O-covered Nb(110) at a coverage of 4.3 O atoms/nm², starting from the clean surface, reaction H2O(g) → O(surface) + H2(g), A = 0.92 nm² per surface cell; r2SCAN+rVV10 (remark: this method missed its lab check); mean reaction energy between zero coverage and this coverage -2.76 eV
bare Ir(111) substrate, ordered monolayer of the carboxylic acid C13H23F3O2 (R-COOH → RCOO* + ½ H2, R = 12,12,12-trifluorododecyl), packing density 4.49 molecules/nm², 2 per supercell; optB88-vdW on rev-vdW-DF2 geometries (remark: this kind of calculation missed its lab check; such changes were mostly too negative; noisy by about 0.05 eV); Φ_coated − Φ_uncoated -0.13 eV
Ni(CO)2 adsorbed on Si-terminated NiSi2(111) precovered with 15.6 Ni per nm², 1.15 nm² cell; rev-vdW-DF2 (remark: this method missed its lab check on clean surfaces); formation energy referenced to solid Ni and gas-phase CH4, H2O and H2 2.37 eV; shift in adsorption energy vs. the clean surface (positive if weaker) -0.61 eV
hydroxylated monoclinic HfO2(-111), with 2.3 terminal OH and 2.3 bridging OH per nm², O atom (in C8H18HfO2; bonded to C and Hf) of the adsorbed product of the step O-H* + O-Hf(OtBu)3* → (O)2Hf(OtBu)2* + tBuOH (earlier: Hf(OtBu)4 binds at O-H and loses OtBu as tBuOH), coverage 0.76 per nm²; r2SCAN+rVV10 (remark: the product may have lower forms); length of the O–C bond 1.43 angstrom; length of the O–Hf bond 1.92 angstrom; height h above the top non-H atom of the adsorbate-free slab 2.2 angstrom
α-Al2O3 (space group R-3c), Ca on Al's site next to N on O's site, charge -1, spin 1/2, about C1 symmetry, nucleus: Ca with 5 O at 2.07 to 2.29 Å and 1 N at 2.31 Å, part of the defect, 2.31 Å from the atom with the most spin; DFT-HSE06 (remark: the isotropic part lacks core polarization); ⁴³Ca Fermi contact coupling -16.7 MHz; anisotropic ⁴³Ca hyperfine constant b (A∥ = a + 2b) -4.43 MHz
copper (space group Fm-3m), Ge impurity on the (111) surface, unreconstructed vicinal (557), A-type steps, 12.4 Å terraces, Ge adatom attached to the step, one per 7.6 Å of step length; DFT-PBEsol; Δz above the unrelaxed step-edge atoms -0.12 angstrom; lateral offset from the unrelaxed step edge toward the lower terrace 2.05 angstrom; shortest germanium-copper distance 2.44 angstrom
amorphous GeSe2, one triplet O2 molecule, at one cell's bottleneck, centred 2.47 Å from the nearest atom of the undisturbed glass, closest contact O to Se 3.01 Å; r2SCAN+rVV10 (remark: a learned potential made the glass; the search can miss sites where the gas takes an electron or reacts; the top is approximate, as no saddle converged); jump length across the barrier 4.7 angstrom; maximum net displacement of a glass atom in the jump over the barrier 0.8 angstrom; diffusion barrier of that individual hop from its less stable site, with coarser settings 0.26 eV; single-hop migration barrier from the deeper site (coarser settings) 0.55 eV
reactant-side complex in the gas-phase protolytic ligand exchange PtF6 + CH3C(O)OH → Pt(CH3C(O)O)F5 + HF, total spin 1; PBE0-D3(BJ)//ωB97X-D3(BJ) (remark: not checked against measurements; strong spin-orbit coupling is left out); ΔH(298 K) relative to separated reactants -111.7 kJ/mol
the gas-phase silylation InF3 + Si2Cl6 → In(SiCl3)F2 + SiCl3F; ωB97X-D3(BJ); reaction entropy ΔSr (298 K, 1 bar) 16.6 J/(mol K); ΔZPE of reaction 2.3 kJ/mol
a-InGaZnO (In:Ga:Zn = 1:3:2), O atom (bonded to 3 Ga; 3.48 Å from the defect) at an O vacancy with one H 2.6 Å away (charge -1; as H on metal; the missing O was bonded to 1 Ga and 3 Zn; the metals nearest to the vacant site are Ga at 1.5 Å, Zn at 1.7 Å, Zn at 1.8 Å, Zn at 3.0 Å and Ga at 3.3 Å); LAK on r2SCAN geometries (remark: such values missed their lab check; a learned potential made the glass; metals trap two of the electrons, and in HSE06 such forms are almost never as stable as charge +1); oxygen-17 quadrupolar coupling C_Q 5.23 MHz
β-gallium(III) oxide (space group C2/m), H_{i}–V_{Ga} center, Ga site surrounded by 4 O atoms averaging 1.84 Å away, m_tot(q = -1) = 1 μB, m_tot(q = -2) = 0 μB, q = -1 not in its ground-state configuration; DD-r2SCAN (remark: the host also self-traps holes; such values missed their lab check); vertical PL energy, valence band hole captured by the defect at q = -2 0.98 eV; vertical optical ionization energy, hole to the valence band, initial charge state -1 3.80 eV
zinc-blende gallium arsenide (space group F-43m), O_{As}–As_{Ga} center, charge 0, spin 1/2, about C3v symmetry, nucleus: As with 3 Ga at 2.45 to 2.48 Å and 1 As at 2.49 Å, 2.49 Å from the atom with the most spin, mean of 3 alike; PBEsol on HSE06 geometries (remark: this charge is never the stable one; the cell is far too small for this state); CQ(⁷⁵As) 96.9 MHz; N↑ − N↓ in the atom's Voronoi cell 0.025 electrons
AlF3* → AlF2* + F* on the Al-terminated D0₂₃ ZrAl3(110) surface; harmonic transition-state theory on RPBE//rev-vdW-DF2; log10 kf(200 °C) in s⁻¹ 8.3; log10 kf(300 °C) in s⁻¹ 9.1; log10 kf(400 °C) in s⁻¹ 9.8; log10 kb (s⁻¹ per site, unit coverages) at 300 °C 10.9; log10 of the reaction probability per gas-surface collision at 300 °C 0.0
Ru(dmbd)(CO)3* → Ru(CH3C(CH)C(CH2)CH3)(CO)3* + H* on Ru(0001) with 3.8 CO nm⁻² preadsorbed, 1.59 nm² cell, dmbd: 2,3-dimethylbutadiene; r2SCAN+rVV10//rev-vdW-DF2 (remark: the same calculation in rev-vdW-DF2 missed its lab check on clean surfaces' barriers; the clean surface's value is doubtful); TS energy shift, covered minus clean surface, gas-referenced 0.02 eV
amorphous In-Zn-O with In:Zn = 1:1, Zn atom (bonded to 3 O and 1 H; to 4 O without the defect; 1.64 Å from the defect) at interstitial H (charge -1; as H on metal; nearest metals Zn at 1.6 Å, Zn at 1.6 Å, In at 2.9 Å, In at 2.9 Å and In at 3.2 Å); DFT-r2SCAN (remark: not checked against measurements; a learned potential made the glass; usually not the lowest form at this charge; includes a lasting rearrangement of the glass; without the cell's charged background, about 0.2 eV higher per unit of positive charge; with the core hole its sign may differ); initial-state Zn 1s core-level binding energy shift relative to the Zn average in the defect-free film 0.49 eV; Zn 1s binding energy shift in the initial-state approximation, relative to the same atom without the defect 0.29 eV
formation of ZnCl(OH)(H2O)2 and TeH2 from HCl and Zn(OH)(TeH)(H2O)2 in aqueous solution, undissociated solutes at 1 mol L⁻¹ in pure water, no explicit solvent molecules; r2SCAN-D4/SMD//B3LYP-D4 (remark: checked against only a few measurements); Gibbs free energy change for the reaction at 25 °C -35.0 kJ/mol
bare wurtzite ZnO(10-10), C atom (in C2H5Zn; bonded to 3 H and C) of the adsorbed product of the step ZnEt2 → ZnEt* + Et*, coverage 0.75 per nm²; HSE06 ΔSCF on r2SCAN+rVV10 geometries (remark: not checked against measurements; the product may have lower forms); shift in C 1s core-electron binding energy from that of C bonded to 3 H and C in gas-phase ZnEt2 -0.29 eV
rhombohedral bismuth telluride, Zr_{Bi}; r2SCAN+rVV10 with HSE06 band edges (remark: a further charge may be stable; this method missed its lab check); maximum stable charge state, q_max 1 e; lowest value of q among the stable charge states 0.00 e
amorphous In-Ga oxide (In:Ga = 1:5), O vacancy holding one H (charge 0; as H on metal; the missing O was bonded to 1 In and 2 Ga; nearest metals Ga at 1.8 Å, Ga at 2.2 Å, In at 2.2 Å, Ga at 2.9 Å and Ga at 3.3 Å); HSE06 on r2SCAN geometries (remark: not checked against measurements; a learned potential made the glass; it may ionize in a larger cell; this form is never the stable one in HSE06); RMS field spread σB of the whole In, Ga and H EPR hyperfine pattern about its center of gravity 122.3 mT; rms EPR linewidth ΔB_rms (whole pattern, In, Ga and H hyperfine structure, top-contributing nucleus left out) 20.7 mT; spin PR (fraction of the ~180-atom supercell) 0.023
IrSi (space group Pnma), interstitial Co; RPBE on r2SCAN geometries (remark: not checked against measurements); heat of solution of Co from bulk cobalt 0.85 eV
hexagonal lanthana, V_{O}–N_{O} center, charge 0, at a 4-fold site of O and a 6-fold site of O, Cs symmetry, atom: the defect's N, with 4 La as neighbours; DFT-r2SCAN; on-site force constant along the stiffest axis (all other atoms fixed) 12.7 eV/Å²; middle eigenvalue of the on-site force-constant matrix with all other atoms held fixed 11.0 eV/Å²; minimum principal value of the onsite force-constant tensor Φii (all other atoms clamped) 7.70 eV/Å²
gas-phase addition Mo((CH3)3CN)2Cl2 + HCl → Mo((CH3)3CNH)((CH3)3CN)Cl3; transition-state theory with Eckart tunneling on PW6B95-D3(BJ)//ωB97X-D3(BJ) (remark: not checked against measurements; may be far slower at low pressure); log10 of the high-pressure-limit rate constant (cm³ molecule⁻¹ s⁻¹) at 100 °C -15.2; log10 of the high-pressure-limit rate constant (cm³ molecule⁻¹ s⁻¹) at 200 °C -14.9; log10 of the high-pressure-limit rate constant (cm³ molecule⁻¹ s⁻¹) at 300 °C -14.7; log10 of the high-pressure-limit rate constant (cm³ molecule⁻¹ s⁻¹) at 400 °C -14.5
wurtzite gallium nitride (space group P6_3mc), V_{N}–As_{N} center, net spin moment: 0 μB for charge +3, 1 μB for charge +2, metastable defect configuration for charge +2; DD-r2SCAN (remark: one charge is never the lowest (negative U); such values missed their lab check); Eem for electron capture at q = +3 (vertical, if radiative) 1.99 eV; vertical optical ionization energy, hole to the valence band, initial charge state +3 1.70 eV
amorphous In-Zn oxide (In:Zn = 1:2), Zn atom (bonded to 4 O at 1.90 to 1.99 Å) (the lower in coupling of 2 such), defect-free, quenched sample 5; HSE06 on r2SCAN geometries (remark: such values missed their lab check; a learned potential made the glass); ⁶⁷Zn quadrupole coupling C_Q (eQV_zz/h) 13.5 MHz